Simulation summary

KTa₃S₆ in P6̄2m, wavelength: 555, thickness: 200 by PBEsol => a* (redness/greenness) -2, b* component in CIE L*a*b* color space -8, chroma in the L*a*b* color space 9, α_sol (flat surface) 73 %, T_vis (daylight, 200 nm thick film) 28 %, width of the hyperbolic energy window 0.69 eV
Ca₂La₃N₄ in C2/m, wavelength: 633, thickness: 10 by r2SCAN => a* (redness/greenness) 0.00, b* component in CIE L*a*b* color space 3, chroma in the L*a*b* color space 3, α_sol (flat surface) 75 %, T_vis (daylight, 10 nm thick film) 57 %, width of the hyperbolic energy window 0.25 eV
LiMgPtGe in F-43m, wavelength: 633, thickness: 10 by PBEsol => a* (redness/greenness) -4, b* component in CIE L*a*b* color space -19, chroma in the L*a*b* color space 19, α_sol (flat surface) 41 %, T_vis (daylight, 10 nm thick film) 57 %, width of the hyperbolic energy window 0.00 eV
Sr₅Hg₂ in C2/c, wavelength: 555, thickness: 200 by PBEsol => a* (redness/greenness) -2, b* component in CIE L*a*b* color space 4, chroma in the L*a*b* color space 5, α_sol (flat surface) 35 %, T_vis (daylight, 200 nm thick film) 0.00 %, width of the hyperbolic energy window 0.00 eV
NaBa₂O in Cmme, wavelength: 555, thickness: 200 by PBEsol => a* (redness/greenness) -3, b* component in CIE L*a*b* color space 26, chroma in the L*a*b* color space 26, α_sol (flat surface) 47 %, T_vis (daylight, 200 nm thick film) 0.00 %, width of the hyperbolic energy window 0.00 eV
Sc₂AsTe in R3̄m, wavelength: 633, thickness: 10 by r2SCAN => a* (redness/greenness) 0.00, b* component in CIE L*a*b* color space -1, chroma in the L*a*b* color space 1, α_sol (flat surface) 61 %, T_vis (daylight, 10 nm thick film) 46 %, width of the hyperbolic energy window 0.36 eV
K₂SnBi in Pbcm, wavelength: 633, thickness: 10 by r2SCAN => a* (redness/greenness) -2, b* component in CIE L*a*b* color space -2, chroma in the L*a*b* color space 3, α_sol (flat surface) 60 %, T_vis (daylight, 10 nm thick film) 33 %, width of the hyperbolic energy window 0.89 eV
Ti₁₁O₁₈ in P1, wavelength: 633, thickness: 10 by r2SCAN => a* (redness/greenness) 2, b* component in CIE L*a*b* color space 50, chroma in the L*a*b* color space 50, α_sol (flat surface) 56 %, T_vis (daylight, 10 nm thick film) 75 %, width of the hyperbolic energy window 0.19 eV
Sc₂ZrN₃ in Immm, wavelength: 633, thickness: 10 by PBEsol => a* (redness/greenness) -16, b* component in CIE L*a*b* color space -17, chroma in the L*a*b* color space 24, α_sol (flat surface) 44 %, T_vis (daylight, 10 nm thick film) 83 %, width of the hyperbolic energy window 0.00 eV
GaTa4Te4Se4 in F-43m, wavelength: 633, thickness: 10 by r2SCAN+rVV10 => a* (redness/greenness) 4, b* component in CIE L*a*b* color space 0.0, chroma in the L*a*b* color space 4, α_sol (flat surface) 66 %, T_vis (daylight, 10 nm thick film) 47 %, width of the hyperbolic energy window 0.00 eV